Simulation summary

compound, theory, Ta–N interatomic distance for the bond that reacts in the first reactant [Å], Mayer bond order (MBO) of the reactive Ta–N bond in the first reactant, atomic charge of Ta in the first reactant from Hirshfeld population analysis [e], "bond distance d(H–I) (reactant 2, reacting bond) [Å]", Mayer bond order (MBO) of the reactive H–I bond in the second reactant
gas-phase protolysis Ta((CH3)3CN)(N(CH3)2)3 + HI → Ta((CH3)3CN)(N(CH3)2)2I + HN(CH3)2, ωB97X-D3(BJ), 2.00, 1.06, 0.67, 1.61, 0.99